First-principles data

Task: estimate the r2SCAN meta-GGA result for AgLa2Ca in Immm, orthorhombic.
Answer: unscreened Drude plasma energy 3.21 eV, minimum unscreened ħω_p over polarizations 2.67 eV, ħω of the lowest plasmon 10.29 eV, −Re(ε)/Im(ε) at a wavelength of 633 nm 0.57, percentage of solar radiation absorbed by an opaque slab 34 % and T_lum (film thickness 10 nm) 27 %

Q: What does r2SCAN meta-GGA give for Zn15Rh2Sc2 in R-3m, rhombohedral?
A: The unscreened Drude plasma energy is 3.43 eV, the minimum unscreened ħω_p over polarizations is 3.13 eV, the ħω of the lowest plasmon is 13.31 eV, the −Re(ε)/Im(ε) at a wavelength of 633 nm is 0.55, the percentage of solar radiation absorbed by an opaque slab is 32 % and the T_lum (film thickness 10 nm) is 28 %.

Q: What does r2SCAN+rVV10 give for BiTi in P4/nmm, tetragonal?
A: The unscreened Drude plasma energy is 4.30 eV, the minimum unscreened ħω_p over polarizations is 1.86 eV, the ħω of the lowest plasmon is 16.39 eV, the percentage of solar radiation absorbed by an opaque slab is 49 %, the T_lum (film thickness 10 nm) is 32 % and the width of the energy range where the principal components of Re ε differ in sign is 0.16 eV.

Task: estimate the r2SCAN meta-GGA result for AuSi in C2/m, monoclinic.
Answer: unscreened Drude plasma energy 4.59 eV, minimum unscreened ħω_p over polarizations 3.17 eV, ħω of the lowest plasmon 15.70 eV, percentage of solar radiation absorbed by an opaque slab 52 %, T_lum (film thickness 10 nm) 25 % and width of the energy range where the principal components of Re ε differ in sign 0.00 eV

Task: estimate the r2SCAN+rVV10 result for Ra4TeI5 in Immm, orthorhombic.
Answer: unscreened Drude plasma energy 1.67 eV, minimum unscreened ħω_p over polarizations 0.57 eV, ħω of the lowest plasmon 0.96 eV, interband absorption onset energy 1.08 eV, extent of the optically clear region above the plasmon energy 0.12 eV and percentage of solar radiation absorbed by an opaque slab 83 %

Task: estimate the r2SCAN meta-GGA result for ScRhAu4 in C2/m.
Answer: unscreened Drude plasma energy 4.08 eV, minimum unscreened ħω_p over polarizations 3.89 eV, percentage of solar radiation absorbed by an opaque slab 41 %, T_lum (film thickness 10 nm) 24 %, width of the energy range where the principal components of Re ε differ in sign 0.00 eV and average interband ε₂ between 800 and 2500 nm 43

Task: estimate the r2SCAN meta-GGA result for Y4AsS2 in C2/m, monoclinic.
Answer: unscreened Drude plasma energy 2.29 eV, minimum unscreened ħω_p over polarizations 2.13 eV, ħω of the lowest plasmon 15.23 eV, percentage of solar radiation absorbed by an opaque slab 56 %, T_lum (film thickness 10 nm) 48 % and width of the energy range where the principal components of Re ε differ in sign 0.00 eV

Task: estimate the r2SCAN meta-GGA result for Zn2Ag5Y in Immm, orthorhombic.
Answer: unscreened Drude plasma energy 5.49 eV, minimum unscreened ħω_p over polarizations 5.17 eV, ħω of the lowest plasmon 8.93 eV, −Re(ε)/Im(ε) at a wavelength of 633 nm 1.5, percentage of solar radiation absorbed by an opaque slab 26 % and T_lum (film thickness 10 nm) 40 %

Task: estimate the r2SCAN meta-GGA result for Ga2Y5B8 in P4/mbm, tetragonal.
Answer: unscreened Drude plasma energy 2.59 eV, minimum unscreened ħω_p over polarizations 2.23 eV, ħω of the lowest plasmon 16.80 eV, percentage of solar radiation absorbed by an opaque slab 49 %, T_lum (film thickness 10 nm) 30 % and width of the energy range where the principal components of Re ε differ in sign 0.00 eV

Q: What does r2SCAN meta-GGA give for Zn3Pt4Y2 in Cmce, orthorhombic?
A: The unscreened Drude plasma energy is 2.86 eV, the minimum unscreened ħω_p over polarizations is 2.36 eV, the ħω of the lowest plasmon is 13.09 eV, the −Re(ε)/Im(ε) at a wavelength of 633 nm is 0.01, the percentage of solar radiation absorbed by an opaque slab is 40 % and the T_lum (film thickness 10 nm) is 25 %.

Q: What does r2SCAN meta-GGA give for PdMoNb14 in P4/mmm, tetragonal?
A: The unscreened Drude plasma energy is 6.36 eV, the minimum unscreened ħω_p over polarizations is 6.26 eV, the ħω of the lowest plasmon is 11.25 eV, the −Re(ε)/Im(ε) at a wavelength of 633 nm is 0.42, the percentage of solar radiation absorbed by an opaque slab is 30 % and the T_lum (film thickness 10 nm) is 17 %.

Task: estimate the r2SCAN meta-GGA result for PtMg2Y in Cmcm, orthorhombic.
Answer: unscreened Drude plasma energy 3.77 eV, minimum unscreened ħω_p over polarizations 2.98 eV, ħω of the lowest plasmon 11.98 eV, −Re(ε)/Im(ε) at a wavelength of 633 nm 0.42, percentage of solar radiation absorbed by an opaque slab 37 % and T_lum (film thickness 10 nm) 29 %